baddeleyite-type hafnium dioxide, nearest-neighbor V_O–Nb_Hf pair, on the O site with 3 Hf neighbours at a mean 2.08 Å, net spin 1 μB at charge -2 and 2 μB at charge -3, in a metastable form at charge -2 by HISS (remark: a lower electronic state was found; the spin is unsure; the host also self-traps holes; such values missed their lab check) → E_em for hole capture at q = -3 (vertical, if radiative) 5.22 eV
Si2N2O in Cmc21, vacancy of Si, net spin 1 μB at charge -1 and 0 μB at charge -2, in a metastable form at charge -2 by r²SCAN (remark: one charge is never the lowest (negative U); such energies were too low in their lab check) → E_em^vert (e⁻ capture, initial q = -1) 2.65 eV, vertical electron photoionization energy of the defect in charge state -2 4.48 eV, E_em for hole capture at q = -2 (vertical, if radiative) 1.15 eV, vertical valence-band-to-defect transition energy, initial charge -1 2.98 eV
germanium (Ge), Hg_Ge center, net spin 2 μB at charge 0 and 1 μB at charge -1 by HSE (remark: the spin is unsure; less sure for a partly filled level; depends on the cell's size; such energies were too low in their lab check) → E_em^vert (e⁻ capture, initial q = 0) 0.58 eV, vertical electron photoionization energy of the defect in charge state -1 0.66 eV, E_em for hole capture at q = -1 (vertical, if radiative) 0.13 eV, vertical valence-band-to-defect transition energy, initial charge 0 0.21 eV
α-quartz SiO2 in P3221, Se on O's site, net spin 1 μB at charge +1 and 0 μB at charge 0 by HSE (remark: such energies were too low in their lab check) → E_em^vert (e⁻ capture, initial q = +1) 4.67 eV, vertical electron photoionization energy of the defect in charge state 0 6.69 eV, E_em for hole capture at q = 0 (vertical, if radiative) 1.13 eV, vertical valence-band-to-defect transition energy, initial charge +1 3.15 eV
β-Ga2O3 in C2/m, N on O's site, on the O site with 3 Ga neighbours at a mean 1.87 Å, net spin 1 μB at charge 0 and 0 μB at charge -1, in a metastable form at charge -1 by HISS (remark: the host also self-traps holes; such values missed their lab check) → E_em for hole capture at q = -1 (vertical, if radiative) 2.53 eV, vertical valence-band-to-defect transition energy, initial charge 0 4.91 eV
m-zirconium oxide, H_i center, net spin 0 μB at charge +1 and 1 μB at charge 0 by DD-r2SCAN (remark: one charge is never the lowest (negative U); the host also self-traps holes; such values missed their lab check) → E_em for hole capture at q = 0 (vertical, if radiative) 4.53 eV
β-Si3N4 in P63/m, Os on Si's site, net spin 1 μB at charge -1 and 0 μB at charge -2, in a metastable form at charge -1 by r²SCAN (remark: one charge is never the lowest (negative U); the spin is unsure; such energies were too low in their lab check) → E_em^vert (e⁻ capture, initial q = -1) 2.69 eV, vertical electron photoionization energy of the defect in charge state -2 4.14 eV, E_em for hole capture at q = -2 (vertical, if radiative) 0.85 eV, vertical valence-band-to-defect transition energy, initial charge -1 2.30 eV
4H-carborundum, Ta_Si center, on the quasi-cubic site of Si, net spin 0 μB at charge +1 and 1 μB at charge 0 by DD-r2SCAN (remark: such values missed their lab check) → E_em^vert (e⁻ capture, initial q = +1) 0.51 eV, vertical electron photoionization energy of the defect in charge state 0 1.24 eV, E_em for hole capture at q = 0 (vertical, if radiative) 2.27 eV, vertical valence-band-to-defect transition energy, initial charge +1 3.00 eV
wurtzite AlN in P63mc, Ni on Al's site, net spin 3 μB at charge 0 and 2 μB at charge -1 by HSE (remark: such energies were too low in their lab check) → E_em^vert (e⁻ capture, initial q = 0) 2.70 eV, vertical electron photoionization energy of the defect in charge state -1 4.04 eV, E_em for hole capture at q = -1 (vertical, if radiative) 1.55 eV, vertical valence-band-to-defect transition energy, initial charge 0 2.90 eV
HfSiO4 in I41/amd, vacancy of Si, net spin 1 μB at charge -1 and 2 μB at charge -2, in a metastable form at charge -1 by DD-r2SCAN (remark: may be a broken-symmetry spin state; one charge is never the lowest (negative U); the spin is unsure; such values missed their lab check) → E_em^vert (e⁻ capture, initial q = -1) 3.85 eV, vertical electron photoionization energy of the defect in charge state -2 7.04 eV, E_em for hole capture at q = -2 (vertical, if radiative) 1.55 eV, vertical valence-band-to-defect transition energy, initial charge -1 4.73 eV
wurtzite GaN in P63mc, Pt on Ga's site, net spin 3 μB at charge 0 and 2 μB at charge -1 by HISS (remark: such values missed their lab check) → E_em^vert (e⁻ capture, initial q = 0) 0.80 eV, vertical electron photoionization energy of the defect in charge state -1 2.00 eV, E_em for hole capture at q = -1 (vertical, if radiative) 2.06 eV, vertical valence-band-to-defect transition energy, initial charge 0 3.26 eV
hexagonal lanthanum(III) oxide, Zn_La center, net spin 1 μB at charge 0 and 0 μB at charge -1 by DD-r2SCAN (remark: the same atoms are lower as another defect; the host also self-traps holes; such values missed their lab check) → E_em for hole capture at q = -1 (vertical, if radiative) 0.25 eV, vertical valence-band-to-defect transition energy, initial charge 0 2.50 eV
monoclinic indium gallium zinc oxide (InGaZnO4) in P2/m, Co_Ga center, with its cations ordered, net spin 3 μB at charge +1 and 4 μB at charge 0 by r²SCAN (remark: the spin is unsure; a lower electronic state was found; such energies were too low in their lab check) → E_em^vert (e⁻ capture, initial q = +1) 0.69 eV, vertical valence-band-to-defect transition energy, initial charge +1 1.10 eV
alpha-aluminium oxide in R-3c, Pd_Al center, net spin 2 μB at charge -1 and 1 μB at charge -2 by r²SCAN (remark: such energies were too low in their lab check) → E_em^vert (e⁻ capture, initial q = -1) 0.59 eV, vertical electron photoionization energy of the defect in charge state -2 3.50 eV, E_em for hole capture at q = -2 (vertical, if radiative) 3.65 eV, vertical valence-band-to-defect transition energy, initial charge -1 6.56 eV
diamond cubic Si in Fd-3m, Sn on Si's site next to interstitial H, net spin 0 μB at charge +1 and 1 μB at charge 0, in a metastable form at charge 0 by DD-r2SCAN (remark: one charge is never the lowest (negative U); such values missed their lab check) → E_em^vert (e⁻ capture, initial q = +1) 0.08 eV, vertical electron photoionization energy of the defect in charge state 0 0.20 eV, E_em for hole capture at q = 0 (vertical, if radiative) 0.95 eV, vertical valence-band-to-defect transition energy, initial charge +1 1.06 eV
cubic diamond (carbon), Be_C center, net spin 2 μB at charge 0 and 1 μB at charge -1 by HISS (remark: the spin is unsure; such values missed their lab check) → E_em^vert (e⁻ capture, initial q = 0) 4.37 eV, vertical electron photoionization energy of the defect in charge state -1 5.09 eV, E_em for hole capture at q = -1 (vertical, if radiative) 0.93 eV, vertical valence-band-to-defect transition energy, initial charge 0 1.65 eV